Calculated properties

## InGaZnO4 in the amorphous phase, Ga atom (bonded to 4 O; 3.58 Å from the defect) at an O vacancy holding one H (charge +1; as H on metal; the missing O was bonded to 1 In, 1 Ga and 2 Zn; nearest metals Zn at 2.1 Å, Ga at 2.1 Å, In at 2.1 Å, Zn at 2.3 Å and Zn at 3.3 Å)
HSE06 on r2SCAN geometries results
remark: such values missed their lab check; a learned potential made the glass
C_Q(⁷¹Ga): 16.9 MHz

## gas-phase dissociation GeH2(OMe)2⁺ → GeH(OMe)2⁺ + H
ωB97M-V//ωB97X-D3(BJ) results
remark: not checked against measurements
dissociation energy D_0: 1.04 eV

## m-HfO2(-111) fluorinated to 18.3 F per nm², reaction HfH* + 3 F* → Hf vacancy + HfHF3(g) at a top Hf atom (originally bonded to already come out onto the surface, 6.3 Å from its site, and has 6 F), rebuilt surface geometry, in-plane cell area 1.31 nm²
r2SCAN+rVV10 results
remark: not checked against measurements; the surface has many rebuilt forms, and lower ones may exist; the surface is metastable, as it has a lower form
E_des of the etch product: 2.75 eV

## gas-phase dissociative ionization e⁻ + HfF4(NHMe2) → HfF3(NHMe2) + F⁺ + 2 e⁻
PBE0-D3(BJ)//ωB97X-D3(BJ) results
remark: not checked against measurements
thermodynamic threshold (T = 0 K): 24.28 eV

## amorphous SiO2 surface bearing 4.1 OH groups per nm², reaction O-H* + Hf(MeCp)2Me(OMe) → O-Hf(MeCp)2(OMe)* + CH4 (Hf(MeCp)2Me(OMe) = methoxo(methyl)bis(methylcyclopentadienyl)hafnium) at a full inhibitor layer of bis(dimethylamino)dimethylsilane (bound by SiMe2(NMe2)2 + H* → SiC4H12N* + C2H7N; 2.1 per nm²), 1.45 nm² surface unit cell, gas-phase pressure of 10 Pa
transition-state theory on ωB97M-V//r2SCAN+rVV10 results
remark: not checked against measurements; one patch of a glass that a learned potential made; the slab has a lower form; with estimated vibrations
log10 of the net rate per site in s⁻¹ at 150 °C, ignoring competing reactions: -9.3
log10 of the net rate per site in s⁻¹ at 250 °C, ignoring competing reactions: -8.0
log10 of the net rate per site in s⁻¹ at 350 °C, ignoring competing reactions: -7.0

## uncovered Ir(111) surface, etch step CF4(g) → CF3 (on 1 Ir) + F (on 1 Ir) (CF4 breaking its C-F bond), 1.02 nm² surface cell
r2SCAN+rVV10 results
atomic charge of the reacting C atom at the transition state from Bader analysis: 2.12 e
atomic charge of the reacting F atom at the transition state from Bader analysis: -0.60 e

## SiGe:Bi (F-43m, [Bi] = 1.5×10²¹ cm⁻³, 6.25% of the Ge sublattice), ordered alloy supercell, periodic charge-neutral doping, pristine r2SCAN lattice constants, SOC not included
r2SCAN meta-GGA results
remark: not checked against measurements
calculated energy gap of the pure host crystal: 0.774 eV

## clean (110)-oriented molybdenum surface, one impact of a neutral 25 eV Cl atom, incidence: normal, impact parameters: 0.87 Å (first-layer Mo) and 0.84 Å (Mo, 2.1 Å deep), slab temperature: 0 K, depth origin: topmost host atom, positive downward
r2SCAN molecular dynamics results
remark: one trajectory, not a mean
ΔE_pot(t = 32.2 fs): 4.57 eV
ΔE_pot(t = 42.2 fs): 5.21 eV
ΔE_pot(t = 51 fs): 3.61 eV
ΔE_pot(t = 59.6 fs): 4.80 eV
ΔE_pot(t = 68.5 fs): 7.67 eV
ΔE_pot(t = 113.3 fs): 13.45 eV

## gas-phase reaction Mo(O)Et4 → Mo(O)Et3 + Et
CCSD(T)//PBE0-D3(BJ) results
ΔH_diss(298 K) of the bond: 151.7 kJ mol⁻¹

## surface reaction CH2C(O)O_ads → CHC(O)O_ads + H_ads on single-crystal Ru(10-15)
rev-vdW-DF2 results
C-H bond length in the transition state (breaking bond): 1.59 Å
absolute value of the transition-state imaginary frequency, frozen slab: 854 1/cm
net adsorbate charge at the transition state from Bader analysis: -1.13 e
ΔZPE‡ (forward): -0.17 eV

## cleavage of hydrogen from surface-bound SiH2N(CH3)2, with SiHN(CH3)2 and H both staying adsorbed, on Mo5Si3(110) terminated by silicon
harmonic transition-state theory on optB88-vdW//rev-vdW-DF2 results
remark: the same calculation in rev-vdW-DF2 missed its lab check on barriers; the barrier may be too low, as DFT didn't follow the whole path
log10(k1/s⁻¹), forward step, T = 200 °C: 5.7
log10(k1/s⁻¹), forward step, T = 300 °C: 7.0
log10(k1/s⁻¹), forward step, T = 400 °C: 7.9
log10 of the backward rate constant in site⁻¹ s⁻¹ at 300 °C and unit coverages: 5.8

## decomposition of adsorbed SiCl2CH3 to adsorbed SiClCH3 and adsorbed Cl on the silicon-terminated (10-11) face of hexagonal MoSi2
harmonic transition-state theory on rev-vdW-DF2 results
remark: this method missed its lab check on barriers
log10(k1/s⁻¹), forward step, T = 200 °C: 10.6
log10(k1/s⁻¹), forward step, T = 300 °C: 10.9
log10(k1/s⁻¹), forward step, T = 400 °C: 11.1
log10 of the backward rate constant in site⁻¹ s⁻¹ at 300 °C and unit coverages: 4.9

## HfC [Fm-3m], shear displacement of 1/2[1-10] across the (110) slip plane
PBEsol on r2SCAN geometries results
remark: not checked against measurements
unstable stacking-fault energy, relaxed only along the normal: 2503 mJ/m²

## CH3CH(CH3)NC(CH3)NC(CH2)CH3* -> CH3C(CH2)NC(CH3)NC(CH3)CH3* + H* on δ-Ni2Si(100) with Ni termination, in the b < a < c setting
harmonic transition-state theory on r2SCAN+rVV10//rev-vdW-DF2 results
remark: the same calculation in rev-vdW-DF2 missed its lab check on barriers
log10(k1/s⁻¹), forward step, T = 200 °C: 4.5
log10(k1/s⁻¹), forward step, T = 300 °C: 6.0
log10(k1/s⁻¹), forward step, T = 400 °C: 7.1
log10 of the backward rate constant in site⁻¹ s⁻¹ at 300 °C and unit coverages: 7.1

## O-loss channel forming SiH2⁻ in DEA to gaseous Si(O)H2
r2SCAN-D4//ωB97X-D3(BJ) results
remark: not checked against measurements
thermodynamic threshold (T = 0 K): 5.06 eV

## bare (110)-oriented tungsten surface, F atom (bonded to 3 W of the surface) of reacted MoF6 (split into F4Mo (on W) and 2 × F (on W)), coverage 0.88 × 10¹⁴ cm⁻²
PBEsol ΔSCF on r2SCAN+rVV10 geometries results
remark: its lab check passed, but had no case like this; other products may be lower
F 1s binding energy (referenced to the Fermi level, calibrated to one measured line): 684.93 eV